r2SCAN+SOC predicts that Zn4CdCaGe2 (R-3m) has an electronic DOS in a window of about ±0.4 eV centered on the Fermi energy of 0.300 states/eV per atom.
PBE gives a hafnium-on-titanium substitution in Ti2BaAs2O (P4/mmm) (substitution level 1/8) an electronic DOS in a window of about ±0.4 eV centered on the Fermi energy of 0.572 states/eV per atom.
r²SCAN predicts that ReBaO3 (Pm-3m) has an electronic DOS in a window of about ±0.4 eV centered on the Fermi energy of 0.559 states/eV per atom.
PBE predicts that Mo substituting for W in Ti3WCN (Imm2) (12.5% Mo) has an electronic DOS in a window of about ±0.4 eV centered on the Fermi energy of 0.516 states/eV per atom.
PBEsol gives CuLi3 (Pm-3m) an electronic DOS in a window of about ±0.4 eV centered on the Fermi energy of 0.376 states/eV per atom, a Voigt–Reuss–Hill shear modulus of 12.36 GPa, a Young's modulus (Voigt–Reuss–Hill average) of 32.33 GPa, a Γ-point frequency of the computational cell's topmost phonon branch of 429.1 cm⁻¹, an orientationally averaged unscreened plasma frequency of 6.080 eV and a directionally averaged resistivity–mean free path product of 10.76 10⁻¹⁶ Ω m².
revPBE predicts that a niobium-on-molybdenum substitution in MoTa (Cmmm) (25% Nb substitution) has an electronic DOS in a window of about ±0.4 eV centered on the Fermi energy of 0.872 states/eV per atom.
LDA gives a gallium-on-lithium substitution (next to 8 Li) in AuLi3 (Fm-3m) (substitution level 1/24) an electronic DOS in a window of about ±0.4 eV centered on the Fermi energy of 0.332 states/eV per atom.
r²SCAN predicts that germanium carbide (Imm2) has an electronic DOS in a window of about ±0.4 eV centered on the Fermi energy of 0.278 states/eV per atom.
PBEsol predicts that an arsenic-on-tellurium substitution (site 1 of 2) in MoSeTe (Pmn21) (25% As substitution) has an electronic DOS in a window of about ±0.4 eV centered on the Fermi energy of 0.366 states/eV per atom.
optB88-vdW gives CuTi2 (I4/mmm) an electronic DOS in a window of about ±0.4 eV centered on the Fermi energy of 0.853 states/eV per atom.
PBE gives a neutral hafnium vacancy (next to 2 C and 4 N) in Hf4CN3 (Cmmm) (calculated in a cell of 32 atoms) an electronic DOS in a window of about ±0.4 eV centered on the Fermi energy of 0.219 states/eV per atom.
PBE predicts that cubic Laves phase Co2Ta has an electronic DOS in a window of about ±0.4 eV centered on the Fermi energy of 1.446 states/eV per atom, a degree of spin polarisation around EF of -13.48 % and a highest spin magnetic moment among all atomic sites of 0.362 Bohr magnetons.
PBE gives Pd2Pt (P-3m1) (remark: doubtful) an electronic DOS in a window of about ±0.4 eV centered on the Fermi energy of 1.598 states/eV per atom.
PBE gives a neutral O interstitial in In2MnFeO6 (P-6m2) (30-atom cell) (remark: not the ground state; doubtful) an electronic DOS in a window of about ±0.4 eV centered on the Fermi energy of 0.296 states/eV per atom and a degree of spin polarisation around EF of -29.32 %.
PBE predicts that a neutral tungsten vacancy in tetragonal tungsten disilicide (calculated in a cell of 27 atoms) has an electronic DOS in a window of about ±0.4 eV centered on the Fermi energy of 0.163 states/eV per atom.
PBE predicts that a niobium-on-hafnium substitution in Ti2HfN3 (I4/mmm) (substitution level 1/5) has an electronic DOS in a window of about ±0.4 eV centered on the Fermi energy of 0.394 states/eV per atom.